Computed values

| crystal | space group | case | functional | S (n-type, 10²¹ cm⁻³, 900 K, 1/τ ∝ DOS) [μV/K] | Seebeck coefficient at 900 K and a hole concentration of 10²¹ cm⁻³ with a scattering rate proportional to the density of states [μV/K] |
|---|---|---|---|---|---|
| ZrOTe | P4/nmm | temperature: 900, bands: hse06, doping: 21 | Boltzmann transport with scattering in proportion to the density of states (r²SCAN's bands fitted to HSE06's, with spin-orbit coupling) | -159 | 63 |